r²SCAN gives Ti substituting for Si at the coincidence interface of C54 TiSi2(001) with N-terminated wurtzite AlN(000-1) (most stable site, one antisite atom per 0.79 nm², matched at 4:9 surface cells, rotated by 0.1°, AlN strained by 2.5% and 1.9%, with a the shortest axis and c the longest) (remark: an idealized interface, with no sites tried inside the AlN) a closest Ti-Si contact of the antisite atom of 2.64 Å, a nearest-neighbour Ti-Ti distance of the antisite atom of 2.81 Å, a Ti antisite Bader charge of 1.21 e, a μ_Hirshfeld of the Ti antisite of 0.00 μ_B and a Voronoi cell volume of the Ti antisite atom of 16.1 Å3.

r²SCAN gives a Zn atom (bonded to 4 O at 1.88 to 2.02 Å) in amorphous oxide with a metal composition of In:Ga:Zn = 5:1:6 (pristine structure from quench run 6) (remark: such values missed their lab check; a learned potential made the glass) a zinc-67 quadrupolar coupling C_Q of 24.5 MHz and a quadrupole asymmetry parameter η of 0.42.

r2SCAN+rVV10 on r2SCAN geometries gives one impact of a neutral 25 eV Ar atom on (110)-oriented Si slab with each top Si atom singly terminated by H (normal incidence aimed 1.30 Å from H and 1.31 Å from Si, the first 1.2 Å above the top and the second at the top, slab at 0 K) (remark: not checked against measurements; one trajectory, not a mean) a post-impact energy of the relaxed slab and all species leaving it, kinetic energy excluded, with respect to the original slab and the isolated projectile of 4.00 eV.

r2SCAN ΔSCF on r2SCAN+rVV10 geometries gives an N atom (in a molecule with no bond to the surface; bonded to 3 C; one of 2 alike) of intact adsorbed 1,3-dimethylimidazol-2-ylidene on (101) face of alpha-cristobalite SiO₂ with 2.4 O-bound trimethylsilyl groups and 2.4 OH groups per square nanometre (adsorbed at an areal density of 0.61/nm²) (remark: not checked against measurements; one of several forms of this termination) a core-level shift ΔE_B of N 1s referenced to N bonded to 3 C in isolated IMe molecules of 0.11 eV, an initial-state part of the N 1s shift (relative to N bonded to 3 C in gaseous IMe) of 0.97 eV and a final-state (screening) part of the N 1s shift (relative to N bonded to 3 C in gaseous IMe) of -0.86 eV.

binary-encounter-Bethe (BEB) theory on Hartree-Fock orbitals with an ωB97M-V threshold gives gaseous CoFCl(tmeda) (name: chlorofluoro(tetramethylethylenediamine)cobalt) (remark: not checked against measurements) an electron-impact total ionization cross section (TICS) at 70 eV of 24.7 Å², an electron-impact total ionization cross section (TICS) at 100 eV of 24.9 Å², an electron-impact total ionization cross section (TICS) at 200 eV of 21.0 Å², an electron-impact total ionization cross section (TICS) at 500 eV of 12.9 Å² and an electron-impact total ionization cross section (TICS) at 1000 eV of 8.03 Å².

DD-PBE0 on HSE06 geometries predicts that Sc on Hf's site next to Ti on Hf's site in HfZrO4 [Pc] (polar orthorhombic phase, Hf and Zr in alternate (001) planes, charge 0, spin 1/2, about C1 symmetry, nucleus: Hf with 7 O at 2.02 to 2.41 Å, 4.68 Å from the atom with the most spin) (remark: a lower, rearranged state exists) has an integrated spin magnetization in the atom's Voronoi volume of 0.001 electrons.

HSE predicts that Pᵢ in ZB InP (spin state with total moment 1 μB for defect charge 0 and 0 μB for defect charge -1) (remark: such energies were too low in their lab check) has an E_abs for electron photoemission to the conduction band from q = -1 (vertical) of 0.39 eV and a vertical transition energy for radiative hole capture, initial charge state -1 of 0.96 eV.

r²SCAN gives Ca_Al in cubic Al3 Sc1 [Pm3̄m] (remark: not checked against measurements) a solution energy of Ca relative to bulk Ca and bulk Al of 2.10 eV.

HSE gives Re_Si in 4H-SiC (4H polytype, charge +2, spin 1/2, on the quasi-cubic site of Si, about C1 symmetry, nucleus: Re with 4 C at 1.94 to 1.95 Å, part of the defect and with the most spin) an integrated spin magnetization in the atom's Voronoi volume of 0.705 electrons, a l = 0 projected spin population in the atom's PAW sphere of 0.009 electrons, a site-projected net spin of p character (PAW sphere) of -0.001 electrons and a N_d↑ − N_d↓ in the atom's PAW sphere of 0.714 electrons.

r2SCAN molecular dynamics gives a recoiling O atom in InGaZnO4 (layered, Ga/Zn-ordered structure, axes b < a < c, bonded to 3 In and 1 Zn, 182-atom cell at 0 K, kicked along [0.54 -0.85 1], 38° from pointing at a bonded neighbour, on a line that passes 0.7 Å from the O atom 4.7 Å ahead) a largest single-atom E_kin excluding the struck atom, following a recoil of 11.9 eV of 1.4 eV, a largest single-atom E_kin excluding the struck atom, following a recoil of 14.3 eV of 1.4 eV, a largest single-atom E_kin excluding the struck atom, following a recoil of 17.2 eV of 1.4 eV and a largest single-atom E_kin excluding the struck atom, following a recoil of 20.6 eV of 1.5 eV.

r2SCAN+rVV10 predicts that a neutral Be atom on In's site in clean InAs (110) facet (1.57 nm² slab cell) (remark: this method missed its lab check; may include the trapping of the dopant's carrier) has an E(top layer) − E(layer 6) of 0.05 eV, a ΔE_seg from layer 6 to layer 2, negative when the atom prefers layer 2 of 0.04 eV, an E(layer 3) − E(layer 6) of -0.01 eV and a segregation energy from layer 6 to layer 4, negative if favorable of -0.02 eV.

LC-ωPBE-D3(BJ)/SMD//B3LYP-D4 gives the aqueous cleavage of the Si-O bond of Si(OSiH3)(OH)F-OSiH3 (a cluster model of SiO2) by H2PO4⁻ (3 further explicit waters, etchant at 1 mol/L, associative path) (remark: this method missed its lab check) a ΔG(separated reactants → reactant complex) at 25 °C of -2.2 kJ mol⁻¹, a G(TS1) − G(separated reactants) for Si–O formation at 25 °C of 19.2 kJ mol⁻¹, a free energy of the adduct intermediate relative to the isolated reactants at 25 °C of 10.7 kJ mol⁻¹, a G(TS2) − G(separated reactants) for Si–O bond breaking with H transfer at 25 °C of 33.4 kJ mol⁻¹ and a G(product complex) − G(separated reactants) at 25 °C of 14.6 kJ mol⁻¹.